First-principles data

| crystal | space group | system | method | theoretical energy of the lowest unoccupied state relative to the highest occupied state [eV] | total spin moment per cell [μ_B] | largest atomic spin magnetic moment [μ_B] |
|---|---|---|---|---|---|---|
| CaCuAs | P31m | Ni substituting for Cu, 1 in 9 | HSE06 | 0.169 | 1 | 0.934 |